First-principles data

Compound; Symmetry; Theory; Mean interband ε2 from 800 to 2500 nm
Y4SnTe2S; Imma; r²SCAN+rVV10; 10
Y8CTe4S3; R-3m; DFT (r2SCAN); 17
Ba2Ni9B6; R-3c; DFT (r2SCAN); 27
Pd8AgSn2; Immm; DFT (r2SCAN); 40
Yb2Pd3Ga9; C2/c; DFT (r2SCAN); 42
Chevrel-phase NdMo6S8; -; DFT (r2SCAN); 3.1
Sc4Pd2InGa; R-3m; DFT (r2SCAN); 10
Fe2CoSi; Immm; DFT (r2SCAN); 25
Sc2PtGa3; Fmmm; DFT (r2SCAN); 25
Zr2Rh2Ge; C2/c; DFT (r2SCAN); 44
ZrZnAl; P-6m2; DFT (r2SCAN); 21
BaRh2Ga3; Cmcm; DFT (r2SCAN); 39
La2Pd3AgAs4; P-4m2; DFT (r2SCAN); 27
La6SiAs2S3; C2/m; r²SCAN+rVV10; 3.3
TiCoB; Pnma; DFT (r2SCAN); 38
Pt2Ge; Pnma; DFT (r2SCAN); 19
TiMnRh2; P4/mmm; DFT (r2SCAN); 40
SmIr3B2; P6/mmm; DFT (r2SCAN); 29
HfNi2ZnAl4; I4/mmm; DFT (r2SCAN); 29
Ta5Al3C; P6_3/mcm; DFT (r2SCAN); 39
GdCoC; P42/mmc; DFT (r2SCAN); 19
YRhPdAu; Pmmm; DFT (r2SCAN); 15
Ti2NbBi; P4/mmm; DFT (r2SCAN); 35
Ba2ZnGa4Al3; P-4m2; DFT (r2SCAN); 28